Simulation summary

| compound | symmetry | case | theory | remark | result |
|---|---|---|---|---|---|
| blue gold (AuIn₂) | - | - | SOGGA | doubtful | D(E) averaged from about 0.4 eV below to about 0.4 eV above EF 0.306 states/eV per atom |
| Fe₂Pt₃Ni₃ | No. 22 | - | HSEsol | doubtful: the cells may be in different spin or electronic states, so their differences needn't come from the stated change | D(E) averaged from about 0.4 eV below to about 0.4 eV above EF 0.244 states/eV per atom; spin polarization near the Fermi level -30.75 % |
| La₆In₂C | No. 225 | neutral indium antisite on the lanthanum site (In(La)), supercell size: 36 atoms | PBEsol | - | D(E) averaged from about 0.4 eV below to about 0.4 eV above EF 1.008 states/eV per atom |
| LaZnSi | No. 194 | indium replacing silicon (In(Si)), 1/12 substitution | HSE12s | - | D(E) averaged from about 0.4 eV below to about 0.4 eV above EF 0.530 states/eV per atom |
| D022 TaAl₃ | - | - | LDA | - | D(E) averaged from about 0.4 eV below to about 0.4 eV above EF 0.188 states/eV per atom |
| EuBi₂O₄Cl | No. 123 | selenium replacing chlorine (Se(Cl)), 1/4 substitution | r2SCAN | - | D(E) averaged from about 0.4 eV below to about 0.4 eV above EF 0.359 states/eV per atom; spin polarization near the Fermi level 76.90 %; total spin magnetic moment of the cell 23.01 Bohr magnetons; largest on-site spin moment 5.860 Bohr magnetons |
| Hf₂Ti₂VSe₁₀ | - | two-dimensional crystal | rMS-RPBEl | - | D(E) averaged from about 0.4 eV below to about 0.4 eV above EF 0.261 states/eV per atom; spin polarization near the Fermi level 50.61 %; largest on-site spin moment 1.367 Bohr magnetons |
| Pt₂Zn₃Ge₂ | No. 194 | - | OFR2 | - | D(E) averaged from about 0.4 eV below to about 0.4 eV above EF 0.284 states/eV per atom |
| CaIrAl₄Si₂ | No. 123 | tantalum replacing calcium (Ta(Ca)), 1/4 substitution | r²SCAN+SOC | - | D(E) averaged from about 0.4 eV below to about 0.4 eV above EF 0.309 states/eV per atom |
| Ta₃W₂N₅ | No. 187 | neutral tantalum vacancy (V(Ta)) (site 1 of 2), supercell size: 40 atoms | r²SCAN+SOC | - | D(E) averaged from about 0.4 eV below to about 0.4 eV above EF 0.303 states/eV per atom |
| SnSb₃ | No. 25 | bismuth replacing antimony (Bi(Sb)) (next to 2 Sb and 4 Sn), 1/24 substitution | AM05 | doubtful: the cells may differ in a second way, such as a distortion that only some of them made, so their differences needn't come from the stated change | D(E) averaged from about 0.4 eV below to about 0.4 eV above EF 0.476 states/eV per atom |
| V₃Ir₄Al₈ | No. 221 | neutral iridium vacancy (Vac(Ir)) (14-fold site), supercell size: 30 atoms | MS-PBEl | doubtful: the result may owe much to the strain of another method's geometry | D(E) averaged from about 0.4 eV below to about 0.4 eV above EF 0.432 states/eV per atom; spin polarization near the Fermi level 11.83 %; total spin magnetic moment of the cell 4.341 Bohr magnetons; largest on-site spin moment 0.808 Bohr magnetons |
| TiMo₃STe₇ | No. 6 | neutral tellurium vacancy (V(Te)) (site 7 of 7), supercell size: 24 atoms | LDA | - | D(E) averaged from about 0.4 eV below to about 0.4 eV above EF 0.557 states/eV per atom |
| BaUTe₄ | No. 12 | - | r2SCAN | - | D(E) averaged from about 0.4 eV below to about 0.4 eV above EF 0.594 states/eV per atom; spin polarization near the Fermi level 83.86 %; largest on-site spin moment 2.534 Bohr magnetons |
| CSn₃ | No. 59 | - | rev-vdW-DF2 | - | D(E) averaged from about 0.4 eV below to about 0.4 eV above EF 0.368 states/eV per atom |
| Y₈Pt₃PSe₄ | No. 166 | neutral selenium vacancy (V(Se)) (site 2 of 2), supercell size: 32 atoms | PBEsol | - | D(E) averaged from about 0.4 eV below to about 0.4 eV above EF 0.689 states/eV per atom |
| WC-type NbN | P-6m2 | Cd substituting for Nb, 1 in 18 | LDA | - | D(E) averaged from about 0.4 eV below to about 0.4 eV above EF 0.236 states/eV per atom |
| YCo2P2 | P4/nmm | Ru substituting for Co (4-fold site), 1 in 16 | BEEF-vdW | - | D(E) averaged from about 0.4 eV below to about 0.4 eV above EF 0.515 states/eV per atom; spin polarization near the Fermi level 5.35 %; largest on-site spin moment 0.536 Bohr magnetons |
| RuCu₃Al₄ | No. 123 | indium replacing aluminum (In(Al)), 1/16 substitution | r²SCAN+D3(BJ)-ATM | - | D(E) averaged from about 0.4 eV below to about 0.4 eV above EF 0.326 states/eV per atom |
| Sn₆Te₃SeS₄ | No. 1 | - | PBEsol | - | D(E) averaged from about 0.4 eV below to about 0.4 eV above EF 0.369 states/eV per atom; alloy formation enthalpy from the C2/m parent compounds Sn₃Te₂S₂ and Sn₃Se₂S₂ 3.707 meV/atom |
| BaNb4O6 | P4/mmm | Ca substituting for Ba, 1 in 4 | HSE06 | - | D(E) averaged from about 0.4 eV below to about 0.4 eV above EF 0.163 states/eV per atom |
| TaW₃N₄ | No. 25 | - | r2SCAN | - | D(E) averaged from about 0.4 eV below to about 0.4 eV above EF 0.433 states/eV per atom |
| CaMgAgAu4 | I-4m2 | - | r²SCAN+D3(BJ)-ATM+SOC | - | D(E) averaged from about 0.4 eV below to about 0.4 eV above EF 0.305 states/eV per atom; alloy formation enthalpy from the I4̄m2 parent compounds CaMgAg₅ and CaMgAu₅ -47.26 meV/atom |
| HfNb₂WN₂ | No. 99 | carbon replacing nitrogen (C(N)) (next to 4 Hf, 1 Nb and 1 W), 1/8 substitution | SG4 | - | D(E) averaged from about 0.4 eV below to about 0.4 eV above EF 0.672 states/eV per atom |
| NiCu₃Al₂ | No. 156 | - | PBEsol+SOC | doubtful: a missing or small moment may come from starting with too little spin, or none | D(E) averaged from about 0.4 eV below to about 0.4 eV above EF 0.526 states/eV per atom |
| Ba₂N₂At | No. 2 | europium replacing barium (Eu(Ba)), 1/12 substitution | PBEsol | - | D(E) averaged from about 0.4 eV below to about 0.4 eV above EF 0.460 states/eV per atom; spin polarization near the Fermi level 19.81 %; total spin magnetic moment of the cell 6.102 Bohr magnetons; largest on-site spin moment 6.468 Bohr magnetons |
| Hf₅S₃Se₅Te₂ | No. 156 | - | HISS | - | D(E) averaged from about 0.4 eV below to about 0.4 eV above EF 0.115 states/eV per atom |
| SrCu2SnSb2 | P-3m1 | P substituting for Sb, 1 in 8 | r2SCAN | - | D(E) averaged from about 0.4 eV below to about 0.4 eV above EF 0.190 states/eV per atom |
| Hf₂ZrNbS₈ | No. 6 | neutral sulfur vacancy (V(S)) (site 5 of 8), supercell size: 24 atoms | LDA | - | D(E) averaged from about 0.4 eV below to about 0.4 eV above EF 0.491 states/eV per atom |
| In₂TeSe | No. 166 | neutral selenium antisite on the tellurium site (Se(Te)), supercell size: 28 atoms | LDA | - | D(E) averaged from about 0.4 eV below to about 0.4 eV above EF 0.486 states/eV per atom |
| PtAgF₆ | No. 148 | oxygen replacing fluorine (O(F)), 1/24 substitution | r²SCAN+SOC | - | D(E) averaged from about 0.4 eV below to about 0.4 eV above EF 0.600 states/eV per atom |
| HfPd₃Te₇Se | No. 156 | - | r2SCAN | - | D(E) averaged from about 0.4 eV below to about 0.4 eV above EF 0.410 states/eV per atom |